Calculated properties

palladium silicide (P-62m), Sb-on-Si substitution, the lowest of the inequivalent sites by PBEsol on r2SCAN geometries (remark: not checked against measurements) → solution energy of Sb relative to bulk Sb and bulk Si 0.95 eV
pristine Rh(111), band of the skeletal bend at B bonded to two F and two Rh (mixed with the symmetric B-F stretch of F bonded to B; the higher in wavenumber of 2 such; one mode per cell) at the reacting site before the step F* + BF2* → BF3 (earlier: BF3 dissociates at its bond to F), 1.0 nm² cell by r2SCAN+rVV10 → contrib. of named motion to band 67 %